{"formula": "Mg2 Pd1", "sg": "Fd3̄m", "case": "geometry optimized at the r²SCAN level", "xc": "r2SCAN with spin–orbit coupling", "G/A (ballistic) across (001) [×10¹⁵ S/m²]": 0.440, "G/A (ballistic) across (110) [×10¹⁵ S/m²]": 0.446, "G/A (ballistic) across (111) [×10¹⁵ S/m²]": 0.437}
{"formula": "alpha-molybdenum monoboride", "xc": "TASK", "remark": "not checked against measurements", "G/A (ballistic) across (001) [×10¹⁵ S/m²]": 0.585, "G/A (ballistic) across (100) [×10¹⁵ S/m²]": 0.777, "G/A (ballistic) across (110) [×10¹⁵ S/m²]": 0.759, "G/A (ballistic) across (101) [×10¹⁵ S/m²]": 0.774, "G/A (ballistic) across (111) [×10¹⁵ S/m²]": 0.757, "ballistic conductance per area, mean over all planes [×10¹⁵ S/m²]": 0.719}